| crystal | space group | case | method | result |
|---|---|---|---|---|
| Y2ZnSi | P4/mmm | - | SevenNet-0 (machine-learned potential) | enthalpy of formation -0.56 eV atom⁻¹ |
| Ti6NiAl | Pm-3 | -0.5% biaxial strain in the (001) plane | r²SCAN | average DOS within approximately ±0.2 eV of the Fermi level 1.255 states/eV per atom; energy relative to the unstrained structure 0.525 meV atom⁻¹; mean biaxial stress (tension positive) -1.067 GPa |
| Co3Cu3Sn2 | Pmmm | +2% uniaxial strain along [010] | GGA-PBEsol | cell parameter a 3.756 Å; cell parameter along the b axis 3.856 Å; lattice constant c 7.150 Å; D_calc 9.698 g/cm³; mean nearest-neighbour distance 2.587 Å; minimum distance from Sn to its nearest neighbors 2.596 Å |
| TaWMo2Se8 | P-6m2 | - | r²SCAN | average DOS within approximately ±0.4 eV of the Fermi level 0.201 states/eV per atom |